DFT results

compound  symmetry  functional  result
La-In-Sn compound La3In2Sn  P-3m1, No. 164  r2SCAN  per-atom electron population of the occupied In(5p) states 1.9; mean energy of the filled indium 5p states measured from the Fermi level -1.75 eV; per-atom electron population of the occupied Sn(5s) states 1.4; mean energy of the filled tin 5s states measured from the Fermi level -7.25 eV; per-atom electron population of the occupied Sn(5p) states 2.7; mean energy of the filled tin 5p states measured from the Fermi level -1.90 eV
YVS3 (yttrium vanadium sulfide)  Pnma, No. 62  r2SCAN  mean atomic spin moment of vanadium including its induced spin density 2 μB
NaGd(NH2)4  C2/c, No. 15  r2SCAN shifted to the HSE06 gap  n (λ = 589 nm, E at 9° to c) 1.69; 589 nm index of refraction with vibration direction approximately normal to (100) 1.74; b-axis refractive index at 589 nm 1.74
Fe-Ir-Ga compound Fe2IrGa  P4/mmm, No. 123  r2SCAN  compression modulus 205 GPa
Mn-Ta-Al compound Mn2TaAl  P4/mmm, No. 123  r2SCAN  Re εr at 633 nm wavelength 3.3; Im(ε) at 633 nm 19
CsH2 (cesium hydride)  C2/m, No. 12  r2SCAN  effective electron mass at 11° to the [101] direction 0.72 m_e; electron mass 23° off the c-axis 0.78 m_e; electron effective mass along [010] 3.3 m_e
CaMg2BiN  P4/mmm  r2SCAN  absorption cross section per particle volume (C_abs/V) for a small sphere immersed in water, 400 to 700 nm 6.9 μm²/μm³; absorption cross section per particle volume (C_abs/V) for a small sphere immersed in water, 700 to 1350 nm 2.8 μm²/μm³
double perovskite NiMnSc2O6  -  r2SCAN+U  CBM effective mass 3.30 m_e
Na2TlMnF8  C2/m  r2SCAN+U  density of states effective mass for electrons 2.5 m_e; effective density of states in the conduction band at room temperature 9.7e+19 per cm³; CB1–CB2 separation within the CBM spin channel 0.57 eV; E_CBM(opposite spin) − E_CBM 0.28 eV; valence-band hole effective mass 8.0 m_e; effective hole mass for density of states calculations 13 m_e
Sr2BiTaO6 (strontium bismuth tantalum oxide)  P4mm, No. 99  r2SCAN  r2SCAN Eg w/o SOC 2.47 eV
YZrSi2  Amm2  r2SCAN  average Bader charge of Y 1.51 e; average Bader charge of Zr 1.27 e; average Bader charge of Si -1.39 e
Rb2AsCl5  I4mm, No. 107  r2SCAN+rVV10  band center ε_3p − E_VBM of occupied Cl states -1.92 eV
Sc3PtO (scandium platinum oxide)  Cmcm, No. 63  r2SCAN  Vzz(O) 1.62 ×10²¹ V/m²; η of the EFG at O 0.39; magnitude of the O quadrupole coupling constant 1.00 MHz; highest-frequency O NQR line 0.293 MHz
Mg4Te3S  Pmm2  HSE06  theoretical bandgap 2.65 eV
Pd-Au-Sn compound Pd3AuSn6  R-3m, No. 166  r2SCAN  ε2 at 3 eV excluding the intraband (Drude) term 10; ε2 at 5 eV excluding the intraband (Drude) term 6.1
Fe-Co compound Fe7Co  Pmmm, No. 47  r2SCAN  ΔEf -0.07 eV per atom